DFT results

Within r2SCAN, Co [Fm-3m] is found to have a bulk modulus B_0 of 212 GPa. Experiment gives it a bulk modulus of 187 GPa (fcc).